{"compound": "Ba2AmTaO6", "space_group": "C2/m", "method": "r2SCAN", "electron mass parallel to the c-axis [m₀]": 2.7, "electron m* (∥ b) [m₀]": 3.2, "conduction-band effective mass along the bc-plane normal [m₀]": 13}
{"compound": "Cs3Zr2P5S18", "space_group": "Cc", "method": "r²SCAN+rVV10", "electron m* (∥ b) [m₀]": 1.6, "m_e*[100] [m₀]": 1.8}